Simulation summary

When La$_{3}$Mg$_{2}$Pt$_{3}$In (Amm2, #38) is calculated with r2SCAN, the wavelength of the reflectance dip is 420 nm and the reflectance R(λ$_{dip}$) is 36 %.
We ran r2SCAN on Ca$_{2}$LaMg$_{3}$ (P4/mmm, #123) and found that its d(log moment)/d(log volume) is 0.97 and its bulk modulus −V(∂P/∂V) is 28.5 GPa.
When Rb$_{2}$Np$_{2}$PuSe$_{6}$ (C2/m, #12) is calculated with r2SCAN+rVV10, the Pu 5f electron count per atom (filled states) is 5.2, the occupied Pu 5f band center relative to the Fermi level is -1.29 eV, the Se 4p electron count per atom (filled states) is 4.6 and the occupied Se 4p band center relative to the Fermi level is -2.49 eV.
When Ca$_{2}$ScPt$_{3}$Si$_{4}$ (P-4m2, #115) is calculated with r2SCAN, the D(E$_{F}$) is 0.46 per eV per atom.